With r2SCAN, we obtain for Pd$_5$TlP (space group P4/mmm) a ħω_p,a of 3.0 eV and a plasma frequency ω$_p$ along c of 3.7 eV.
Calculations on ThRhSn (space group P$\bar{6}$2m) with r2SCAN yield a plasma energy ħω_p of 2.1 eV, a root-mean-square Fermi velocity of 0.42 ×10⁶ m/s, a Fermi-level density of states g(E$_F$) summed over spin of 0.23 per eV per atom, a total e–ph coupling constant of 0.20, a λ$_{tr}$ of 0.19 and a median phonon energy weighted by α_tr²F(ω)/ω of 9.6 meV.
Calculations on CsCl-type ScIr with r2SCAN yield a plasma energy ħω_p of 3.5 eV, a root-mean-square Fermi velocity of 0.69 ×10⁶ m/s, a logarithmic average phonon frequency ω$_{log}$ of 14 meV, a coupling-weighted RMS phonon energy of 24 meV, an EPC constant λ × second moment of the phonon energy ⟨ω²⟩ of 21 meV² and an energy below which phonons contribute 50% of the EPC constant λ of 15 meV.
With r2SCAN, we obtain for Sc$_2$AsSe (space group P6$_3$/mmc) a ħω_p,a of 4.2 eV and a plasma frequency ω$_p$ along c of 2.0 eV.
Calculations on Ni$_8$Ge$_2$B$_3$ (space group Pmmn) with PBEsol yield a plasma energy ħω_p of 2.8 eV, a root-mean-square Fermi velocity of 0.35 ×10⁶ m/s, a Fermi-level density of states g(E$_F$) summed over spin of 0.24 per eV per atom, a total e–ph coupling constant of 0.16, a λ$_{tr}$ of 0.17 and a median phonon energy weighted by α_tr²F(ω)/ω of 20 meV.
With r2SCAN, we obtain for DyPdIn (space group P-62m) a plasma energy ħω_p of 3.8 eV, a root-mean-square Fermi velocity of 0.35 ×10⁶ m/s, a Fermi-level density of states g(E$_F$) summed over spin of 0.97 per eV per atom, a total e–ph coupling constant of 0.83, a λ$_{tr}$ of 0.77 and a median phonon energy weighted by α_tr²F(ω)/ω of 10 meV.
With r2SCAN, we obtain for Ir (space group P63/mmc) a ħω_p,a of 9.0 eV and a plasma frequency ω$_p$ along c of 8.6 eV.
With r2SCAN, we obtain for ErAu$_3$ (space group Pmmn) a plasma energy ħω_p of 5.0 eV, a root-mean-square Fermi velocity of 0.76 ×10⁶ m/s, a logarithmic average phonon frequency ω$_{log}$ of 8.0 meV, a coupling-weighted RMS phonon energy of 9.6 meV, an EPC constant λ × second moment of the phonon energy ⟨ω²⟩ of 31 meV² and an energy below which phonons contribute 50% of the EPC constant λ of 8.1 meV.
Calculations on Ti$_4$GeSi$_3$ (space group P2$_1$/m) with r2SCAN yield a plasma energy ħω_p of 2.3 eV, a root-mean-square Fermi velocity of 0.36 ×10⁶ m/s, a logarithmic average phonon frequency ω$_{log}$ of 28 meV, a coupling-weighted RMS phonon energy of 32 meV, an EPC constant λ × second moment of the phonon energy ⟨ω²⟩ of 130 meV² and an energy below which phonons contribute 50% of the EPC constant λ of 29 meV.
With r2SCAN, we obtain for Mg$_2$AgAu$_4$Zn (space group P4/mmm) a plasma energy ħω_p of 8.1 eV, a root-mean-square Fermi velocity of 1.30 ×10⁶ m/s, a Fermi-level density of states g(E$_F$) summed over spin of 0.25 per eV per atom, a total e–ph coupling constant of 0.38, a λ$_{tr}$ of 0.39 and a median phonon energy weighted by α_tr²F(ω)/ω of 6.9 meV.
With r2SCAN, we obtain for SrPdSn3 (space group I4mm) a ħω_p,a of 5.0 eV and a plasma frequency ω$_p$ along c of 3.9 eV.
With r2SCAN, we obtain for LiLaGe2 (space group Pnma) a plasma energy ħω_p of 2.0 eV, a root-mean-square Fermi velocity of 0.38 ×10⁶ m/s, a logarithmic average phonon frequency ω$_{log}$ of 15 meV, a coupling-weighted RMS phonon energy of 19 meV, an EPC constant λ × second moment of the phonon energy ⟨ω²⟩ of 99 meV² and an energy below which phonons contribute 50% of the EPC constant λ of 15 meV.
Calculations on La$_7$Ni$_3$ (space group P6$_3$mc) with r2SCAN yield a plasma energy ħω_p of 1.8 eV, a root-mean-square Fermi velocity of 0.20 ×10⁶ m/s, a logarithmic average phonon frequency ω$_{log}$ of 6.2 meV, a coupling-weighted RMS phonon energy of 7.9 meV, an EPC constant λ × second moment of the phonon energy ⟨ω²⟩ of 74 meV² and an energy below which phonons contribute 50% of the EPC constant λ of 6.6 meV.
With r2SCAN, we obtain for ZrNbP (space group Pnma) a ħω_p,a of 3.4 eV, a plasma frequency along the b axis of 3.0 eV and a plasma frequency ω$_p$ along c of 3.4 eV.
Calculations on Rh$_3$Pb$_2$Se$_2$ (space group R$\bar{3}$m) with r2SCAN yield a plasma energy ħω_p of 2.6 eV, a root-mean-square Fermi velocity of 0.35 ×10⁶ m/s, a Fermi-level density of states g(E$_F$) summed over spin of 0.41 per eV per atom, a total e–ph coupling constant of 0.48, a λ$_{tr}$ of 0.53 and a median phonon energy weighted by α_tr²F(ω)/ω of 8.2 meV.
With r2SCAN, we obtain for MoNiP$_2$ (space group P6$_3$/mmc) a plasma energy ħω_p of 3.4 eV, a root-mean-square Fermi velocity of 0.48 ×10⁶ m/s, a Fermi-level density of states g(E$_F$) summed over spin of 0.26 per eV per atom, a total e–ph coupling constant of 0.25, a λ$_{tr}$ of 0.25 and a median phonon energy weighted by α_tr²F(ω)/ω of 20 meV.
With r2SCAN, we obtain for CoAl$_6$Ge$_2$ (space group P$\bar{6}$2m) a plasma energy ħω_p of 5.0 eV, a root-mean-square Fermi velocity of 0.93 ×10⁶ m/s, a Fermi-level density of states g(E$_F$) summed over spin of 0.17 per eV per atom, a total e–ph coupling constant of 0.33, a λ$_{tr}$ of 0.33 and a median phonon energy weighted by α_tr²F(ω)/ω of 16 meV.
Calculations on NbCoSi (space group Pnma) with r2SCAN yield a ħω_p,a of 1.3 eV, a plasma frequency along the b axis of 1.9 eV and a plasma frequency ω$_p$ along c of 1.6 eV.
Calculations on Sr$_3$Rh$_8$B$_6$ (space group Fmmm) with r2SCAN yield a plasma energy ħω_p of 3.3 eV, a root-mean-square Fermi velocity of 0.47 ×10⁶ m/s, a logarithmic average phonon frequency ω$_{log}$ of 27 meV, a coupling-weighted RMS phonon energy of 38 meV, an EPC constant λ × second moment of the phonon energy ⟨ω²⟩ of 420 meV² and an energy below which phonons contribute 50% of the EPC constant λ of 23 meV.
With r2SCAN, we obtain for full-Heusler Ni$_2$HfSn (space group Fm$\bar{3}$m) a plasma energy ħω_p of 4.1 eV, a root-mean-square Fermi velocity of 0.47 ×10⁶ m/s, a logarithmic average phonon frequency ω$_{log}$ of 10 meV, a coupling-weighted RMS phonon energy of 12 meV, an EPC constant λ × second moment of the phonon energy ⟨ω²⟩ of 78 meV² and an energy below which phonons contribute 50% of the EPC constant λ of 9.5 meV.
With PBEsol, we obtain for MnPd$_4$PtP (space group P4/mmm) a ħω_p (majority spin) of 3.8 eV, a majority-spin DOS at E$_F$ of 0.23 per eV per atom, a λ$_{ep}$ for majority-spin carriers of 0.18, a λ$_{tr}$ (majority spin) of 0.19, an ω$_p$ for minority-spin electrons of 2.3 eV and a minority-spin density of states at the Fermi level of 0.063 per eV per atom.
With PBEsol+SOC, we obtain for Hf2Zn (space group I4/mmm) a ħω_p,a of 4.6 eV and a plasma frequency ω$_p$ along c of 3.1 eV.
With r2SCAN, we obtain for Ca$_2$Pd$_3$Ge (space group R$\bar{3}$m) a ħω_p,a of 3.5 eV and a plasma frequency ω$_p$ along c of 5.3 eV.
Calculations on CaRu$_2$P$_2$ (space group I4/mmm) with r2SCAN yield a plasma energy ħω_p of 4.2 eV, a root-mean-square Fermi velocity of 0.66 ×10⁶ m/s, a Fermi-level density of states g(E$_F$) summed over spin of 0.25 per eV per atom, a total e–ph coupling constant of 0.29, a λ$_{tr}$ of 0.32 and a median phonon energy weighted by α_tr²F(ω)/ω of 18 meV.
With r2SCAN, we obtain for Sr$_3$Ir$_4$Sn$_4$ (space group I$\bar{4}$3m) a plasma energy ħω_p of 2.1 eV, a root-mean-square Fermi velocity of 0.21 ×10⁶ m/s, a logarithmic average phonon frequency ω$_{log}$ of 12 meV, a coupling-weighted RMS phonon energy of 14 meV, an EPC constant λ × second moment of the phonon energy ⟨ω²⟩ of 120 meV² and an energy below which phonons contribute 50% of the EPC constant λ of 12 meV.
With PBEsol+SOC, we obtain for Cu$_2$GeTe$_3$ (space group Imm2) a plasma energy ħω_p of 1.5 eV, a root-mean-square Fermi velocity of 0.39 ×10⁶ m/s, a logarithmic average phonon frequency ω$_{log}$ of 8.3 meV, a coupling-weighted RMS phonon energy of 14 meV, an EPC constant λ × second moment of the phonon energy ⟨ω²⟩ of 29 meV² and an energy below which phonons contribute 50% of the EPC constant λ of 7.1 meV.
With r2SCAN, we obtain for Zr5Sb3As (space group P63/mcm) a plasma energy ħω_p of 3.2 eV, a root-mean-square Fermi velocity of 0.35 ×10⁶ m/s, a Fermi-level density of states g(E$_F$) summed over spin of 0.71 per eV per atom, a total e–ph coupling constant of 0.75, a λ$_{tr}$ of 0.76 and a median phonon energy weighted by α_tr²F(ω)/ω of 15 meV.
With PBEsol+SOC, we obtain for ZrCuSn$_2$ (space group P4/nmm) a ħω_p,a of 4.5 eV and a plasma frequency ω$_p$ along c of 3.5 eV.
With PBEsol+SOC, we obtain for eta-AuSn$_4$ (space group Ccce) a plasma energy ħω_p of 5.2 eV, a root-mean-square Fermi velocity of 0.76 ×10⁶ m/s, a Fermi-level density of states g(E$_F$) summed over spin of 0.44 per eV per atom, a total e–ph coupling constant of 0.71, a λ$_{tr}$ of 0.70 and a median phonon energy weighted by α_tr²F(ω)/ω of 6.7 meV.
Calculations on YNiB$_4$ (space group I4/mmm) with r2SCAN yield a ħω_p,a of 2.7 eV and a plasma frequency ω$_p$ along c of 2.9 eV.
Calculations on Sc$_5$As$_4$S (space group Immm) with r2SCAN yield a plasma energy ħω_p of 3.5 eV, a root-mean-square Fermi velocity of 0.68 ×10⁶ m/s, a logarithmic average phonon frequency ω$_{log}$ of 25 meV, a coupling-weighted RMS phonon energy of 27 meV, an EPC constant λ × second moment of the phonon energy ⟨ω²⟩ of 120 meV² and an energy below which phonons contribute 50% of the EPC constant λ of 29 meV.
With PBEsol+SOC, we obtain for HfTe$_4$ (space group P4/mcc) a plasma energy ħω_p of 2.3 eV, a root-mean-square Fermi velocity of 0.46 ×10⁶ m/s, a logarithmic average phonon frequency ω$_{log}$ of 9.5 meV, a coupling-weighted RMS phonon energy of 12 meV, an EPC constant λ × second moment of the phonon energy ⟨ω²⟩ of 36 meV² and an energy below which phonons contribute 50% of the EPC constant λ of 12 meV.